Simulation summary

crystal; space group; system; method; result
CaMn3O(PO4)3; P2_1/m; 300 K; r2SCAN+U; "median speed (heat carriers along the best direction) 2.3 km/s; median lifetime (heat carriers along the best direction) 1.1 ps"
Sr2Fe2OSe2F2; I4/mmm; at 300 K; r2SCAN; "median speed (heat carriers along the worst direction) 1.7 km/s; median lifetime (heat carriers along the worst direction) 6.2 ps"
AuAlSe2; Ibam; 600 K; r2SCAN+rVV10; "median speed (heat carriers along the best direction) 1.7 km/s; median lifetime (heat carriers along the best direction) 3.1 ps"
InGeAsS; P3m1; at 300 K; r2SCAN+rVV10; "median speed (heat carriers along the best direction) 1.8 km/s; median lifetime (heat carriers along the best direction) 32 ps"
WMo3Te2Se6; P3m1; 600 K; r2SCAN+rVV10; "median speed (heat carriers along the best direction) 2.3 km/s; median lifetime (heat carriers along the best direction) 16 ps"
Mg2Co3O8; P6_3mc; 300 K; r2SCAN+U; "median speed (heat carriers along the best direction) 3.7 km/s; median lifetime (heat carriers along the best direction) 15 ps"
KPaAs2; R-3m; 300 K; r2SCAN+rVV10; "median speed (heat carriers along the worst direction) 1.1 km/s; median lifetime (heat carriers along the worst direction) 25 ps"
KNdTe4; P4/nbm; 300 K; r2SCAN+rVV10; "median speed (heat carriers along the best direction) 1.4 km/s; median lifetime (heat carriers along the best direction) 9.8 ps"
epsilon-vanadium oxyphosphate; Cc; 600 K; r2SCAN; "median speed (heat carriers along the best direction) 3.1 km/s; median lifetime (heat carriers along the best direction) 2.7 ps"
monoclinic CuNb2O6; P21/c; at 300 K; r2SCAN; "median speed (heat carriers along the best direction) 2.2 km/s; median lifetime (heat carriers along the best direction) 7.2 ps"
PrBi2O4I; P4/mmm; at 600 K; r2SCAN; "median speed (heat carriers along the worst direction) 1.7 km/s; median lifetime (heat carriers along the worst direction) 14 ps"
GaSe2; P1; 600 K; r2SCAN+rVV10; "median speed (heat carriers along the best direction) 1.6 km/s; median lifetime (heat carriers along the best direction) 7.0 ps"
MgSiTeO6; P-31c; 600 K; r2SCAN; "median speed (heat carriers along the worst direction) 2.4 km/s; median lifetime (heat carriers along the worst direction) 7.1 ps"
AlSe (aluminum monoselenide); C2/m; 600 K; r2SCAN+rVV10; "median speed (heat carriers along the worst direction) 0.96 km/s; median lifetime (heat carriers along the worst direction) 17 ps"
BaGa2Se4; Cccm; 300 K; r2SCAN+rVV10; "median speed (heat carriers along the best direction) 1.4 km/s; median lifetime (heat carriers along the best direction) 13 ps"
PaOI2; R3m; 300 K; r2SCAN+rVV10; "median speed (heat carriers along the worst direction) 1.3 km/s; median lifetime (heat carriers along the worst direction) 56 ps"